DFT results

With r2SCAN, we obtain for an O atom (bonded to 2 In and 1 Ga; 2.99 Å from the defect) at an O vacancy (charge 0; the missing O was bonded to 2 In and 2 Zn; nearest metals In at 1.5 Å, Zn at 2.3 Å, In at 2.3 Å, Zn at 3.3 Å and Ga at 3.4 Å) in InGaZnO4 (amorphous, low density, 5.24 g/cm³) (remark: not checked against measurements; a learned potential made the glass; with the core hole its sign may differ) an O 1s BE shift (initial state only) vs. mean O BE of the defect-free film of 0.12 eV and a defect-induced initial-state shift in the O 1s binding energy of the same atom of 0.09 eV.
With r2SCAN, we obtain for an O atom (bonded to 2 In and 1 Ga; 2.66 Å from the defect) at an O vacancy holding two H (charge +2; as one H on metal and a hydroxyl; the missing O was bonded to 2 In and 2 Ga; nearest metals Ga at 2.0 Å, In at 2.2 Å, Ga at 2.2 Å, In at 2.7 Å and Ga at 3.4 Å) in amorphous In-Ga-O with In:Ga = 3:1 (remark: not checked against measurements; a learned potential made the glass; without the cell's charged background, about 0.2 eV higher per unit of positive charge; with the core hole its sign may differ) an O 1s BE shift (initial state only) vs. mean O BE of the defect-free film of 0.06 eV and a defect-induced initial-state shift in the O 1s binding energy of the same atom of 0.23 eV.
Calculations on an O atom (of a hydroxyl; neighbours In at 2.08 Å (which has 4 O), In at 2.14 Å (6 O); H at 1.025 Å; 1.03 Å from the defect) at an O vacancy holding two H (charge +2; as one H on metal and a hydroxyl; the missing O was bonded to 3 In and 1 Ga; nearest metals In at 2.1 Å, Ga at 2.1 Å, In at 2.4 Å, In at 2.6 Å and In at 3.3 Å) in amorphous In-Ga-O with In:Ga = 2:1 with r2SCAN (remark: not checked against measurements; a learned potential made the glass; without the cell's charged background, about 0.2 eV higher per unit of positive charge; with the core hole its sign may differ) yield an O 1s BE shift (initial state only) vs. mean O BE of the defect-free film of 0.59 eV and a defect-induced initial-state shift in the O 1s binding energy of the same atom of 1.15 eV.
Calculations on an O atom (bonded to 2 In and 1 Ga; 3.73 Å from the defect) at an O vacancy holding one H (charge -1; as H on metal; the missing O was bonded to 2 In and 1 Ga; nearest metals Ga at 1.9 Å, In at 2.2 Å, In at 2.5 Å, In at 3.5 Å and In at 3.7 Å) in amorphous indium gallium zinc oxide with an atomic ratio of In:Ga:Zn = 3:1:1 with r2SCAN (remark: not checked against measurements; a learned potential made the glass; it may ionize in a larger cell; metals trap two of the electrons, and in HSE06 such forms are almost never as stable as charge +1; without the cell's charged background, about 0.2 eV higher per unit of positive charge; with the core hole its sign may differ) yield an O 1s BE shift (initial state only) vs. mean O BE of the defect-free film of -0.27 eV and a defect-induced initial-state shift in the O 1s binding energy of the same atom of -0.22 eV.
With r2SCAN, we obtain for an O atom (bonded to 2 In and 2 Zn; 2.76 Å from the defect) at an O vacancy holding two H (charge +2; as one H on metal and a hydroxyl; the missing O was bonded to 1 In, 1 Ga and 1 Zn; nearest metals Zn at 1.7 Å, Ga at 2.0 Å, In at 2.8 Å, Zn at 3.3 Å and Zn at 3.3 Å) in amorphous indium gallium zinc oxide with an atomic ratio of In:Ga:Zn = 5:1:6 (remark: not checked against measurements; a learned potential made the glass; without the cell's charged background, about 0.2 eV higher per unit of positive charge; with the core hole its sign may differ) an O 1s BE shift (initial state only) vs. mean O BE of the defect-free film of 0.30 eV and a defect-induced initial-state shift in the O 1s binding energy of the same atom of 0.06 eV.
Calculations on an O atom (bonded to 3 Zn; to 4 Zn without the defect; 1.61 Å from the defect) at interstitial H (charge -1; as a hydroxyl; nearest metals Zn at 2.3 Å, Zn at 2.3 Å, Zn at 2.6 Å, Zn at 2.7 Å and Zn at 2.9 Å) in amorphous In-Zn-O with In:Zn = 1:5 with r2SCAN (remark: not checked against measurements; a learned potential made the glass; it may ionize in a larger cell; metals trap two of the electrons, and in HSE06 such forms are almost never as stable as charge +1; without the cell's charged background, about 0.2 eV higher per unit of positive charge; with the core hole its sign may differ) yield an O 1s BE shift (initial state only) vs. mean O BE of the defect-free film of -0.70 eV and a defect-induced initial-state shift in the O 1s binding energy of the same atom of -0.47 eV.
Calculations on an O atom (bonded to 3 In and 1 Zn; 2.74 Å from the defect) at an O vacancy (charge +2; the missing O was bonded to 3 In and 1 Zn; nearest metals Zn at 2.5 Å, In at 2.6 Å, In at 2.7 Å, In at 2.7 Å and In at 3.0 Å) in amorphous In-Zn-O with In:Zn = 5:1 with r2SCAN (remark: not checked against measurements; a learned potential made the glass; without the cell's charged background, about 0.2 eV higher per unit of positive charge; with the core hole its sign may differ) yield an O 1s BE shift (initial state only) vs. mean O BE of the defect-free film of 0.86 eV and a defect-induced initial-state shift in the O 1s binding energy of the same atom of 0.49 eV.
With r2SCAN, we obtain for an O atom (bonded to 2 In and 2 Zn; 2.64 Å from the defect) at an O vacancy holding one H (charge +1; as H on metal; the missing O was bonded to 2 In and 1 Zn; nearest metals In at 2.0 Å, Zn at 2.1 Å, In at 2.1 Å, Ga at 3.5 Å and In at 3.5 Å) in amorphous indium gallium zinc oxide with an atomic ratio of In:Ga:Zn = 4:2:3 (remark: not checked against measurements; a learned potential made the glass; without the cell's charged background, about 0.2 eV higher per unit of positive charge; with the core hole its sign may differ) an O 1s BE shift (initial state only) vs. mean O BE of the defect-free film of 0.51 eV and a defect-induced initial-state shift in the O 1s binding energy of the same atom of 0.35 eV.
Calculations on an O atom (bonded to 3 Ga; 2.25 Å from the defect) at interstitial H (charge +1; as a hydroxyl; nearest metals Ga at 2.3 Å, Ga at 2.3 Å, Ga at 2.8 Å, Ga at 2.8 Å and Ga at 3.2 Å) in am-Ga2O3 with r2SCAN (remark: not checked against measurements; a learned potential made the glass; without the cell's charged background, about 0.2 eV higher per unit of positive charge; with the core hole its sign may differ) yield an O 1s BE shift (initial state only) vs. mean O BE of the defect-free film of -0.48 eV and a defect-induced initial-state shift in the O 1s binding energy of the same atom of -0.02 eV.
With r2SCAN, we obtain for an O atom (neighbours In at 2.11 Å (which has 5 O), In at 2.26 Å (5 O), In at 2.26 Å (5 O), In at 2.62 Å (6 O); 2.75 Å from the defect) at an O vacancy (charge 0; the missing O was bonded to 3 In; nearest metals In at 1.5 Å, In at 2.0 Å, In at 2.3 Å, In at 3.4 Å and In at 3.6 Å) in am-In2O3 (remark: not checked against measurements; a learned potential made the glass; it may ionize in a larger cell; with the core hole its sign may differ) an O 1s BE shift (initial state only) vs. mean O BE of the defect-free film of 0.29 eV and a defect-induced initial-state shift in the O 1s binding energy of the same atom of 0.24 eV.
With r2SCAN, we obtain for an O atom (bonded to 1 In, 2 Ga and 1 Zn; 3.22 Å from the defect) at an O vacancy (charge +2; the missing O was bonded to 1 Ga and 3 Zn; nearest metals Zn at 2.2 Å, Zn at 2.4 Å, Ga at 2.7 Å, Zn at 2.9 Å and In at 3.5 Å) in amorphous In-Ga-Zn oxide (In:Ga:Zn = 1:2:1) (remark: not checked against measurements; a learned potential made the glass; without the cell's charged background, about 0.2 eV higher per unit of positive charge; with the core hole its sign may differ) an O 1s BE shift (initial state only) vs. mean O BE of the defect-free film of 0.25 eV and a defect-induced initial-state shift in the O 1s binding energy of the same atom of 0.13 eV.
Calculations on an O atom (bonded to 1 In and 2 Ga; 3.31 Å from the defect) at an O vacancy holding one H (charge +1; as H on metal; the missing O was bonded to 3 In; nearest metals In at 2.0 Å, In at 2.2 Å, In at 2.5 Å, Ga at 3.4 Å and In at 3.4 Å) in amorphous In-Ga-O with In:Ga = 1:1 with r2SCAN (remark: not checked against measurements; a learned potential made the glass; without the cell's charged background, about 0.2 eV higher per unit of positive charge; with the core hole its sign may differ) yield an O 1s BE shift (initial state only) vs. mean O BE of the defect-free film of 0.24 eV and a defect-induced initial-state shift in the O 1s binding energy of the same atom of 0.16 eV.
With r2SCAN, we obtain for an O atom (neighbours Ga at 1.81 Å (which has 4 O), Ga at 1.92 Å (5 O), In at 2.18 Å (6 O)) in amorphous indium gallium zinc oxide with an atomic ratio of In:Ga:Zn = 2:2:1 (sample 1, generated by quenching, no defect introduced) (remark: not checked against measurements; a learned potential made the glass) an O 1s BE shift (initial state only) vs. mean O BE of the defect-free film of 0.07 eV.
Calculations on an O atom (bonded to 1 In, 1 Ga and 2 Zn; to 1 In and 2 Zn without the defect; 3.73 Å from the defect) at interstitial H (charge -1; as H on metal; nearest metals In at 1.8 Å, Zn at 1.9 Å, Zn at 1.9 Å, Zn at 2.3 Å and Ga at 3.2 Å) in amorphous In-Ga-Zn oxide (In:Ga:Zn = 2:1:1) with r2SCAN (remark: not checked against measurements; a learned potential made the glass; usually not the lowest form at this charge; without the cell's charged background, about 0.2 eV higher per unit of positive charge; with the core hole its sign may differ) yield an O 1s BE shift (initial state only) vs. mean O BE of the defect-free film of -0.48 eV and a defect-induced initial-state shift in the O 1s binding energy of the same atom of 0.32 eV.